{"compound": "A15 Nb3Si", "space_group": "Pm-3n", "system": "(211) surface, ending in Nb over NbSi", "method": "r2SCAN", "surface energy σ [J m-2]": 2.1}
{"compound": "(001)-oriented orthorhombic perovskite NiNaF3 surface", "system": "outermost layer 2 F, subsurface F", "method": "r2SCAN+U", "surface energy σ [J m-2]": 0.8}
{"compound": "(111)-oriented rocksalt CdO surface", "system": "outermost layer half a layer of O, subsurface Cd", "method": "r2SCAN", "surface energy σ [J m-2]": 1.5, "measured": "CdO (Fm-3m): mean surface energy = 0.5 J/m² (rough surface enthalpy from heat of dissolution of powder, heat of solution calorimetry)"}
{"compound": "(102)-oriented Bi2EuO4I surface", "space_group": "P4/mmm", "system": "outermost layer O, subsurface O and EuBi2I", "method": "r2SCAN", "surface energy σ [J m-2]": 0.5}